triclinic lithium iron sulfide (Li3Fe5S8) in #1 by r²SCAN+rVV10 => ΔEf -0.8 eV per atom
Ag2PbO2 in C2/c by PBE => ΔEf -0.5 eV per atom
orthorhombic lithium copper manganese sulfide (LiCuMnS2) in #49 by r2SCAN => ΔEf -0.9 eV per atom
hexagonal titanium oxide (Ti7O9) in #174 by PBE => ΔEf -2.7 eV per atom
tetragonal cesium calcium phosphide (CsCa4P3) in #123 by HSEsol => ΔEf -1.0 eV per atom
trigonal rubidium magnesium nickel chloride (Rb2MgNiCl6) in #164 by r²SCAN+rVV10 => ΔEf -2.0 eV per atom
trigonal lithium titanium arsenide (Li3Ti3As4) in #164 by r2SCAN => ΔEf -0.9 eV per atom
monoclinic KMn4AsSe3 in #12 by r²SCAN+rVV10 => ΔEf -0.9 eV per atom